First-principles data

Within rev-vdW-DF2, Mo(CH2CHCH2)Cp(CO)2 adsorbed on Mo(110) precovered with 11.4 H per nm² (1.75 nm² of surface per periodic cell) (remark: an adsorbed state may be short-lived) is found to have a net Bader charge of the adsorbate of -2.54 e, an adsorption-induced work function shift Δφ of -0.82 eV and a wavenumber of the stiffest harmonic adsorbate mode of 3163 1/cm.
Within HSE06-D3(BJ)//r2SCAN+rVV10, the reaction AlH3(NMe3) → AlH3* + NMe3 (AlH3(NMe3) = trihydrido(trimethylamine)aluminium) on methyl-terminated amorphous SiO2 with residual OH (2.8 Si-CH3 and 1.4 OH per nm²), a model of SiOCH (cell footprint 1.45 nm²) (remark: r2SCAN+rVV10 missed its lab check on barriers; one patch of a glass that a learned potential made; the saddle may be that of another motion; the slab may have a lower form) is found to have an E_TS − E_IS, with the adsorbed state as initial state (IS) of 0.89 eV and an apparent barrier (transition state vs. separated reactants) of 0.02 eV.
Within r2SCAN on r2SCAN+rVV10 geometries, the reaction Si-H + H2O → Si-OH + H2 of one molecule with one Si-H bond in hydrogenated amorphous silicon carbonitride (SiCN:H) with 39% H (modelled as Si36N22C28H54) (at one 1.49 Å bond picked as typical, with the attacked Si bonded to 1 H, 1 N and 2 C, and the leaving H to 1 Si) (remark: the same calculation in r2SCAN+rVV10 missed its lab check on reaction energies; the glass is a bond-switching model) is found to have a reaction energy (relative to the gas-phase molecule and pristine glass, by-product in the gas phase, negative if exothermic) of -0.89 eV.
An isolated 1.11 nm thick (111) slab of iridium (Fm-3m) (thickness: 5 atomic layers, top-side adsorbate: ordered N at 7.8 atoms/nm², temperature: 300 K, transport direction: [1-21]) was studied in r²SCAN (remark: not checked against measurements; the adsorbed layer is unstable against desorbing as molecules; for the clean film: its moments are unsure), where its fraction of the adsorbate-free film's ballistic conductance along the same lattice direction equals 0.866.